Task: estimate the MACE-MPA-0 (machine-learned potential) result for Nb2CN (P4/mmm) (remark: doubtful: the cell and its end members may not have kept one structure).
Answer: formation energy referenced to the Fm-3m phases of NbC and NbN -3.464 meV atom⁻¹